DFT results

## BaYCu2Sn2 in P-3m1, on the lattice of BaYCu2Pb2
HSE06 hybrid DFT results
density of states within about 0.2 eV of the Fermi level: 0.333 states/eV per atom